Simulation summary

Calculations on an ordered monolayer of the carboxylic acid C7HF5O2 (R-COOH → RCOO* + ½ H2, R = pentafluorophenyl) on Pt(111) (clean surface) (3 molecules per nm², 1 per cell) with rev-vdW-DF2 (remark: this kind of calculation missed its lab check; such changes were mostly too negative) yield a work function shift ΔΦ on coating of -0.44 eV. Calculations on an ordered monolayer of the phosphonic acid C11H23O3P (R-PO(OH)2 → RPO3H* + ½ H2, R = undec-10-enyl) on Ag(111) (clean surface) (4.63 molecules per nm², 1 per cell) with rev-vdW-DF2 (remark: this kind of calculation missed its lab check; such changes were mostly too negative) yield a work function shift ΔΦ on coating of -0.43 eV. With optB88-vdW on rev-vdW-DF2 geometries, we obtain for an ordered monolayer of the silanetriol C8H20O3Si (O-H* + R-Si(OH)3 → O-Si(OH)2R* + H2O, R = octyl) on monoclinic HfO$_{2}$(-111), hydroxylated with 2.3 singly coordinated (terminal) OH and 2.3 bridging OH per nm² (2.29 molecules per nm², 1 per cell) (remark: this kind of calculation missed its lab check; such changes were mostly too negative; the silanes aren't cross-linked; protons moved, so the layer isn't quite the equation's product; includes a rearrangement of the surface) a vacuum level shift ΔE$_{vac}$ on coating, excluding band bending of -1.33 eV. With rev-vdW-DF2, we obtain for an ordered monolayer of the carboxylic acid C9H18O2 (R-COOH → RCOO* + ½ H2, R = octyl) on bare Ta(110) (5.21 molecules per nm², 2 per cell) (remark: this kind of calculation missed its lab check; such changes were mostly too negative; a carboxylate has bent over, and binds through its carbon too) a work function shift ΔΦ on coating of -1.31 eV. Calculations on an ordered monolayer of the phosphonic acid C10H6F17O3P (R-PO(OH)2 → RPO3H* + H*, R = 1H,1H,2H,2H-perfluorodecyl, H* on a surface anion) on bare monoclinic ZrO2(001) (3.73 molecules per nm², 1 per cell) with BEEF-vdW on rev-vdW-DF2 geometries (remark: this kind of calculation missed its lab check; such changes were mostly too negative; the surface may rebuild to a lower form) yield a vacuum level shift ΔE$_{vac}$ on coating, excluding band bending of 0.51 eV. With rev-vdW-DF2, we obtain for an ordered monolayer of the carboxylic acid C13H23F3O2 (R-COOH → RCOO* + H*, R = 12,12,12-trifluorododecyl, H* on a surface anion) on clean anatase TiO$_{2}$(101) surface (2.58 molecules per nm², 1 per cell) (remark: this kind of calculation missed its lab check; such changes were mostly too negative) a vacuum level shift ΔE$_{vac}$ on coating, excluding band bending of -0.90 eV. With optB88-vdW on rev-vdW-DF2 geometries, we obtain for an ordered monolayer of the carboxylic acid C12H22O2 (R-COOH → RCOO* + ½ H2, R = undec-10-enyl) on clean TiN(100) surface (3.2 molecules per nm², 2 per cell) (remark: this kind of calculation missed its lab check; such changes were mostly too negative; noisy by about 0.05 eV) a work function shift ΔΦ on coating of 0.32 eV. Calculations on an ordered monolayer of the thiol C11H25NS (R-SH → RS* + ½ H2, R = 11-aminoundecyl) on clean NiAl(110) surface (4.33 molecules per nm², 1 per cell) with BEEF-vdW on rev-vdW-DF2 geometries (remark: this kind of calculation missed its lab check; such changes were mostly too negative) yield a work function shift ΔΦ on coating of -2.36 eV. With rev-vdW-DF2, we obtain for an ordered monolayer of the amine C8H19N (R-NH2 → RNH2*, R = octyl) on bare β-Mo$_{2}$N(001) (3.69 molecules per nm², 2 per cell) (remark: this kind of calculation missed its lab check; r2SCAN+rVV10's magnetism here may be an artefact; such changes were mostly too negative) a work function shift ΔΦ on coating of -2.13 eV. With BEEF-vdW on rev-vdW-DF2 geometries, we obtain for an ordered monolayer of the amine C12H27N (R-NH2 → RNH2*, R = dodecyl) on Pd(111) (clean surface) (3.81 molecules per nm², 1 per cell) (remark: this kind of calculation missed its lab check; r2SCAN+rVV10's magnetism here may be an artefact; such changes were mostly too negative) a work function shift ΔΦ on coating of -2.65 eV. Calculations on an ordered monolayer of the sulfonic acid C6H6O3S (R-SO3H → RSO3* + H*, R = phenyl, H* on a surface anion) on clean GaN(10-10) surface (4.06 molecules per nm², 2 per cell) with r²SCAN+rVV10 on rev-vdW-DF2 geometries (remark: this kind of calculation missed its lab check; such changes were mostly too negative) yield a vacuum level shift ΔE$_{vac}$ on coating, excluding band bending of -1.16 eV. With BEEF-vdW on rev-vdW-DF2 geometries, we obtain for an ordered monolayer of the phosphonic acid C12H27O3P (R-PO(OH)2 → RPO3H* + H*, R = dodecyl, H* on a surface anion) on clean RuO$_{2}$(110) surface (2.55 molecules per nm², 1 per cell) (remark: this kind of calculation missed its lab check; r2SCAN+rVV10's magnetism here may be an artefact; such changes were mostly too negative; without spin, though the layer may be magnetic) a work function shift ΔΦ on coating of -0.88 eV. Calculations on an ordered monolayer of the alcohol C18H38O (R-OH → RO* + ½ H2, R = octadecyl) on Co(0001) (clean surface) (4.76 molecules per nm², 1 per cell) with rev-vdW-DF2 (remark: this kind of calculation missed its lab check; such changes were mostly too negative) yield a work function shift ΔΦ on coating of -2.10 eV. Calculations on an ordered monolayer of the amine C12H27N (R-NH2 → RNH2*, R = dodecyl) on clean AlN(10-10) surface (2.59 molecules per nm², 2 per cell) with optB88-vdW on rev-vdW-DF2 geometries (remark: this kind of calculation missed its lab check; such changes were mostly too negative; protons moved, so the layer isn't quite the equation's product) yield a vacuum level shift ΔE$_{vac}$ on coating, excluding band bending of -0.94 eV. Calculations on an ordered monolayer of the phosphonic acid C12H27O3P (R-PO(OH)2 → RPO3* + H2, R = dodecyl) on bare Rh(111) (4.02 molecules per nm², 1 per cell) with BEEF-vdW on rev-vdW-DF2 geometries (remark: this kind of calculation missed its lab check; such changes were mostly too negative) yield a work function shift ΔΦ on coating of -0.85 eV. Calculations on an ordered monolayer of the phosphonic acid C4H11O3P (R-PO(OH)2 → RPO3H* + ½ H2, R = butyl) on clean ZrN(100) surface (3.18 molecules per nm², 1 per cell) with optB88-vdW on rev-vdW-DF2 geometries (remark: this kind of calculation missed its lab check; such changes were mostly too negative; noisy by about 0.05 eV) yield a work function shift ΔΦ on coating of 0.26 eV. Calculations on an ordered monolayer of the amine C8H19N (R-NH2 → RNH2*, R = octyl) on Ni(111) (clean surface) (5.5 molecules per nm², 2 per cell) with r²SCAN+rVV10 on rev-vdW-DF2 geometries (remark: this kind of calculation missed its lab check; such changes were mostly too negative; not every molecule is bonded to the surface) yield a work function shift ΔΦ on coating of -2.12 eV. Calculations on an ordered monolayer of the phosphonic acid C4H11O3P (R-PO(OH)2 → RPO3H* + ½ H2, R = butyl) on clean RuAl(110) surface (3.19 molecules per nm², 2 per cell) with optB88-vdW on rev-vdW-DF2 geometries (remark: this kind of calculation missed its lab check; r2SCAN+rVV10's magnetism here may be an artefact; such changes were mostly too negative; noisy by about 0.05 eV) yield a work function shift ΔΦ on coating of -1.34 eV. Calculations on an ordered monolayer of the amine C10H6F17N (R-NH2 → RNH2*, R = 1H,1H,2H,2H-perfluorodecyl) on clean MgO(100) surface (2.84 molecules per nm², 1 per cell) with r²SCAN+rVV10 on rev-vdW-DF2 geometries (remark: this kind of calculation missed its lab check; such changes were mostly too negative) yield a vacuum level shift ΔE$_{vac}$ on coating, excluding band bending of -0.51 eV. Calculations on an ordered monolayer of the thiol C6H5F9S (R-SH → RS* + ½ H2, R = 1H,1H,2H,2H-perfluorohexyl) on Al(111) (clean surface) (3.63 molecules per nm², 1 per cell) with rev-vdW-DF2 (remark: this kind of calculation missed its lab check; such changes were mostly too negative; a thicker slab binds a little more weakly) yield a work function shift ΔΦ on coating of 0.81 eV. With BEEF-vdW on rev-vdW-DF2 geometries, we obtain for an ordered monolayer of the amine C12H27N (R-NH2 → RNH2*, R = dodecyl) on uncoated wurtzite-phase ZnO (10-10) (3.98 molecules per nm², 2 per cell) (remark: this kind of calculation missed its lab check; such changes were mostly too negative) a vacuum level shift ΔE$_{vac}$ on coating, excluding band bending of -2.42 eV. With rev-vdW-DF2, we obtain for an ordered monolayer of the thiol C6H6S (R-SH → RS* + ½ H2, R = phenyl) on Ru(0001) (clean surface) (3.97 molecules per nm², 2 per cell) (remark: this kind of calculation missed its lab check; such changes were mostly too negative; a ring has leant over, and binds through its carbons) a work function shift ΔΦ on coating of -1.89 eV. Calculations on an ordered monolayer of the phosphonic acid C4H11O3P (R-PO(OH)2 → RPO3H* + H*, R = butyl, H* on a surface anion) on bare β-Ga2O3(010) (2.91 molecules per nm², 2 per cell) with r²SCAN+rVV10 on rev-vdW-DF2 geometries (remark: this kind of calculation missed its lab check; such changes were mostly too negative; protons moved, so the layer isn't quite the equation's product; includes a rearrangement of the surface) yield a vacuum level shift ΔE$_{vac}$ on coating, excluding band bending of -0.89 eV. With r²SCAN+rVV10 on rev-vdW-DF2 geometries, we obtain for an ordered monolayer of the silanetriol C6H3F5O3Si (O-H* + R-Si(OH)3 → O-Si(OH)2R* + H2O, R = pentafluorophenyl) on α-SiO$_{2}$(0001) (quartz) bearing 9.7 geminal Si-OH groups per nm² (3.25 molecules per nm², 2 per cell) (remark: this kind of calculation missed its lab check; such changes were mostly too negative; the silanes aren't cross-linked; includes a rearrangement of the surface) a vacuum level shift ΔE$_{vac}$ on coating, excluding band bending of 0.31 eV. Calculations on an ordered monolayer of the amine C18H39N (R-NH2 → RNH2*, R = octadecyl) on Cu(110) (clean surface) (4.46 molecules per nm², 2 per cell) with BEEF-vdW on rev-vdW-DF2 geometries (remark: this kind of calculation missed its lab check; such changes were mostly too negative; a thicker slab binds a little more weakly) yield a work function shift ΔΦ on coating of -2.46 eV. With rev-vdW-DF2, we obtain for an ordered monolayer of the phosphonic acid C8H19O3P (R-PO(OH)2 → RPO3H* + H*, R = octyl, H* on a surface anion) on bare rutile GeO$_{2}$(110) (3.74 molecules per nm², 2 per cell) (remark: this kind of calculation missed its lab check; sensitive to the slab's thickness; such changes were mostly too negative; a proton has passed between the heads, so the equation gives their average form) a vacuum level shift ΔE$_{vac}$ on coating, excluding band bending of -2.33 eV. Calculations on an ordered monolayer of the alkyne C6H10 (C-H* + R-C≡CH → C-CH=CHR*, R = butyl) on diamond(111) with complete H termination of the top C atoms, one H each (3.65 molecules per nm², 1 per cell) with optB88-vdW on rev-vdW-DF2 geometries (remark: this kind of calculation missed its lab check; such changes were mostly too negative) yield a vacuum level shift ΔE$_{vac}$ on coating, excluding band bending of -0.44 eV. With optB88-vdW on rev-vdW-DF2 geometries, we obtain for an ordered monolayer of the carboxylic acid C13H26O2 (R-COOH → RCOO* + ½ H2, R = dodecyl) on clean θ-TaN(0001) (Ta-terminated) (5.38 molecules per nm², 2 per cell) (remark: this kind of calculation missed its lab check; such changes were mostly too negative; noisy by about 0.05 eV; a carboxylate has bent over, and binds through its carbon too) a work function shift ΔΦ on coating of -1.63 eV. Calculations on an ordered monolayer of the phosphonic acid C12H24F3O3P (R-PO(OH)2 → RPO3H* + ½ H2, R = 12,12,12-trifluorododecyl) on bare Au(111) (3.92 molecules per nm², 2 per cell) with r²SCAN+rVV10 on rev-vdW-DF2 geometries (remark: this kind of calculation missed its lab check; such changes were mostly too negative; without the herringbone reconstruction) yield a work function shift ΔΦ on coating of 0.65 eV. With r²SCAN+rVV10 on rev-vdW-DF2 geometries, we obtain for an ordered monolayer of the alkene C14H28 (Ge-H* + R-CH=CH2 → Ge-CH2CH2R*, R = dodecyl) on H-terminated Ge(111) (one H per surface Ge atom) (3.61 molecules per nm², 1 per cell) (remark: this kind of calculation missed its lab check; such changes were mostly too negative) a vacuum level shift ΔE$_{vac}$ on coating, excluding band bending of -0.72 eV. With r²SCAN+rVV10 on rev-vdW-DF2 geometries, we obtain for an ordered monolayer of the phosphonic acid C6H7O3P (R-PO(OH)2 → RPO3H* + ½ H2, R = phenyl) on Ir(111) (clean surface) (5.24 molecules per nm², 2 per cell) (remark: this kind of calculation missed its lab check; such changes were mostly too negative) a work function shift ΔΦ on coating of -3.19 eV.